Simulation summary

Q: What does SevenNet-0 (machine-learned potential) give for Ga₂Pd₄ScMg [R3̄m]?
A: The elastic constant C11 is 159.8 GPa, the elastic constant C12 is 125.4 GPa, the elastic constant C13 is 110.6 GPa, the elastic constant C33 is 119.3 GPa and the elastic constant C44 is 11.16 GPa.

Task: estimate the PET-OMAD-S (machine-learned potential) result for Sn₃La₄ [I4̄3d].
Answer: elastic constant C11 83.34 GPa, elastic constant C12 31.06 GPa and elastic constant C44 -5.08 GPa

Task: estimate the PET-OMat-S (machine-learned potential) result for Sr2TiMnSe6 [P-3m1].
Answer: elastic constant C11 63.11 GPa, elastic constant C12 36.84 GPa, elastic constant C13 13.45 GPa, elastic constant C33 51.75 GPa, elastic constant C44 -14.37 GPa and highest zone-centre vibration of the computed cell 280.4 cm⁻¹

Task: estimate the DFT-r2SCAN result for Al₃CuFe₂ [P4/mmm] (remark: doubtful).
Answer: elastic constant C11 123.9 GPa, elastic constant C12 175.7 GPa, elastic constant C13 89.73 GPa, elastic constant C33 233.7 GPa and elastic constant C44 94.11 GPa

Q: What does DFT-PBEsol give for VPd2NiGe2 [P-4m2] (remark: doubtful: the cell is unstable against strain in DFT)?
A: The elastic constant C11 is 150.8 GPa, the elastic constant C12 is 180.3 GPa, the elastic constant C13 is 150.1 GPa, the elastic constant C33 is 239.3 GPa and the elastic constant C44 is 18.17 GPa.

Q: What does PET-OMAD-S (machine-learned potential) give for In₆Au₁₂Pd [R3̄]?
A: The elastic constant C11 is 102.3 GPa, the elastic constant C12 is 79.32 GPa, the elastic constant C13 is 92.27 GPa, the elastic constant C33 is 139.1 GPa and the elastic constant C44 is -4.98 GPa.

Task: estimate the MACE-MPA-0 (machine-learned potential) result for Ba2Mg3AlGe4 [P-4m2].
Answer: elastic constant C11 74.32 GPa, elastic constant C12 25.65 GPa, elastic constant C13 37.08 GPa, elastic constant C33 67.57 GPa and elastic constant C44 -11.16 GPa

Task: estimate the PET-OMAD-S (machine-learned potential) result for Cu5GaAl2 [I4/mmm].
Answer: elastic constant C11 195.3 GPa, elastic constant C12 50.00 GPa, elastic constant C13 115.3 GPa, elastic constant C33 165.3 GPa and elastic constant C44 82.42 GPa

Q: What does PET-OMat-S (machine-learned potential) give for TiTa2Nb3Ge3 [R3]?
A: The elastic constant C11 is 186.6 GPa, the elastic constant C12 is 104.8 GPa, the elastic constant C13 is 118.8 GPa, the elastic constant C33 is 238.9 GPa, the elastic constant C44 is 49.90 GPa and the highest zone-centre vibration of the computed cell is 273.1 cm⁻¹.

Task: estimate the MACE-MPA-0 (machine-learned potential) result for Sb₄SiS₈ [F4̄3m].
Answer: elastic constant C11 21.05 GPa, elastic constant C12 33.19 GPa, elastic constant C44 1.61 GPa and highest zone-centre vibration of the computed cell 324.4 cm⁻¹

Task: estimate the WC result for RbCl2F [P4/mmm].
Answer: elastic constant C11 31.75 GPa, elastic constant C12 13.90 GPa, elastic constant C13 6.33 GPa, elastic constant C33 101.8 GPa and elastic constant C44 0.04 GPa

Q: What does DFT-r2SCAN give for Zn₂PdZr₂ [P4/mbm] (remark: doubtful: the cell is unstable against strain in DFT)?
A: The elastic constant C11 is 9.27 GPa, the elastic constant C12 is 282.8 GPa, the elastic constant C13 is 105.2 GPa, the elastic constant C33 is 162.9 GPa and the elastic constant C44 is 81.95 GPa.

Task: estimate the PET-MAD-S 1.6 (machine-learned potential) result for BaInP [P4/nmm].
Answer: elastic constant C11 51.86 GPa, elastic constant C12 34.40 GPa, elastic constant C13 9.86 GPa, elastic constant C33 83.77 GPa and elastic constant C44 -18.85 GPa

Q: What does DFT (LDA) give for ordered Cs₀.₅NaLi₁.₅Bi [P3m1]?
A: The elastic constant C11 is 36.65 GPa, the elastic constant C12 is 13.75 GPa, the elastic constant C13 is 3.78 GPa, the elastic constant C33 is 35.01 GPa, the elastic constant C44 is -0.06 GPa and the highest zone-centre vibration of the computed cell is 400.9 cm⁻¹.

Q: What does PET-OMAD-S (machine-learned potential) give for Ba2PtGa [R3m]?
A: The elastic constant C11 is 40.51 GPa, the elastic constant C12 is 21.13 GPa, the elastic constant C13 is -0.28 GPa, the elastic constant C33 is 0.07 GPa and the elastic constant C44 is -0.01 GPa.

Task: estimate the DFT-HSE06 result for Hf7Ta [Im-3m] (remark: doubtful: the cell is unstable against strain in DFT).
Answer: elastic constant C11 53.89 GPa, elastic constant C12 131.8 GPa and elastic constant C44 50.34 GPa

Task: estimate the SevenNet-l3i5 (machine-learned potential) result for SnPb₃O [Pm3̄m].
Answer: elastic constant C11 93.56 GPa, elastic constant C12 52.00 GPa, elastic constant C44 -0.90 GPa and highest zone-centre vibration of the computed cell 50.67 cm⁻¹

Q: What does PET-MAD-S 1.6 (machine-learned potential) give for SnCuSb [F4̄3m]?
A: The elastic constant C11 is 112.8 GPa, the elastic constant C12 is 45.03 GPa and the elastic constant C44 is -9.92 GPa.

Q: What does DFT-r2SCAN give for Pt₅Mg₂As₂ [P4/mmm] (remark: doubtful: the cell is unstable against strain in DFT)?
A: The elastic constant C11 is 206.4 GPa, the elastic constant C12 is 81.95 GPa, the elastic constant C13 is 149.0 GPa, the elastic constant C33 is 226.9 GPa and the elastic constant C44 is -1.62 GPa.

Q: What does SevenNet-l3i5 (machine-learned potential) give for SnAl₂HgO₆ [R3̄]?
A: The elastic constant C11 is 263.7 GPa, the elastic constant C12 is 86.79 GPa, the elastic constant C13 is 48.06 GPa, the elastic constant C33 is 179.6 GPa, the elastic constant C44 is -6.98 GPa and the highest zone-centre vibration of the computed cell is 596.1 cm⁻¹.

Q: What does SevenNet-l3i5 (machine-learned potential) give for CuRh [I4₁/amd]?
A: The elastic constant C11 is 201.3 GPa, the elastic constant C12 is 223.4 GPa, the elastic constant C13 is 163.7 GPa, the elastic constant C33 is 215.3 GPa and the elastic constant C44 is 44.83 GPa.

Q: What does MACE-MPA-0 (machine-learned potential) give for Zn₂SiO₄ [P3̄m1]?
A: The elastic constant C11 is 113.9 GPa, the elastic constant C12 is 127.6 GPa, the elastic constant C13 is 82.72 GPa, the elastic constant C33 is 293.9 GPa and the elastic constant C44 is 43.95 GPa.

Q: What does MEAM (force field) give for NiCo₅Mn₄ [P4/mmm]?
A: The elastic constant C11 is 159.3 GPa, the elastic constant C12 is 199.6 GPa, the elastic constant C13 is 169.8 GPa, the elastic constant C33 is 200.9 GPa and the elastic constant C44 is 93.63 GPa.

Q: What does DFT-PBEsol give for Hf2Mn3Ge [P63/mmc] (remark: doubtful: the cell is unstable against strain in DFT)?
A: The elastic constant C11 is 153.3 GPa, the elastic constant C12 is 266.3 GPa, the elastic constant C13 is 134.9 GPa, the elastic constant C33 is 345.7 GPa and the elastic constant C44 is 85.92 GPa.

Task: estimate the PET-MAD-S 1.6 (machine-learned potential) result for Fr3IrF6 [Fm-3m].
Answer: elastic constant C11 77.82 GPa, elastic constant C12 20.03 GPa and elastic constant C44 0.01 GPa

Task: estimate the DFT-r2SCAN result for Co₂CaN₂ [I4/mcm] (remark: doubtful: the cell is unstable against strain in DFT).
Answer: elastic constant C11 134.6 GPa, elastic constant C12 484.4 GPa, elastic constant C13 27.10 GPa, elastic constant C33 87.01 GPa and elastic constant C44 2.92 GPa

Q: What does SevenNet-l3i5 (machine-learned potential) give for PbSnPd₂F₁₂ [R3̄m]?
A: The elastic constant C11 is 47.61 GPa, the elastic constant C12 is 58.30 GPa, the elastic constant C13 is 40.31 GPa, the elastic constant C33 is 108.9 GPa, the elastic constant C44 is 12.14 GPa and the highest zone-centre vibration of the computed cell is 557.2 cm⁻¹.

Q: What does PET-MAD-S 1.6 (machine-learned potential) give for ZnAu₅Sr [I4̄m2]?
A: The elastic constant C11 is 79.53 GPa, the elastic constant C12 is 130.6 GPa, the elastic constant C13 is 65.11 GPa, the elastic constant C33 is 166.5 GPa and the elastic constant C44 is 16.73 GPa.

Task: estimate the EAM (force field) result for AlCu₅AgPt [R3m].
Answer: elastic constant C11 171.1 GPa, elastic constant C12 80.96 GPa, elastic constant C13 55.66 GPa, elastic constant C33 183.1 GPa and elastic constant C44 18.56 GPa

Q: What does PET-OMAD-S+D3(BJ) (machine-learned potential) give for Al₅AgSe₈ [P4̄2m]?
A: The elastic constant C11 is 72.46 GPa, the elastic constant C12 is 43.80 GPa, the elastic constant C13 is 28.47 GPa, the elastic constant C33 is 51.53 GPa, the elastic constant C44 is -26.79 GPa and the highest zone-centre vibration of the computed cell is 427.1 cm⁻¹.

Q: What does MACE-MPA-0 (machine-learned potential) give for OsRb₂O₄ [I4̄2m] (remark: doubtful: it relaxed to a cell whose proportions differ from the given one's by over 8%)?
A: The elastic constant C11 is 32.97 GPa, the elastic constant C12 is 14.95 GPa, the elastic constant C13 is 7.94 GPa, the elastic constant C33 is 14.70 GPa and the elastic constant C44 is 0.29 GPa.

Task: estimate the MACE-MPA-0 (machine-learned potential) result for KCuH2 [I-42d].
Answer: elastic constant C11 83.32 GPa, elastic constant C12 5.96 GPa, elastic constant C13 32.25 GPa, elastic constant C33 52.94 GPa and elastic constant C44 -50.94 GPa